First-principles data

Q: What does rev-vdW-DF2 give for CH2C(C)CH adsorbed on Al-terminated RuAl(100)?
A: The Bader net charge Q_ads is -3.05 e, the adsorbate-induced work function change, one adsorbate per 1.07 nm² is 0.38 eV and the upper end of the adsorbate's harmonic vibrational spectrum is 3070 1/cm.

Q: What does r2SCAN+rVV10 give for CoCp(CO)2 adsorbed on bare α-quartz SiO2(0001), closed by siloxane bridges (coverage 0.70 × 10¹⁴ cm⁻², molecular state)?
A: The sum of the net atomic Bader charges over the adsorbate is 0.02 e and the ΔE_vac on adsorption is -0.25 eV.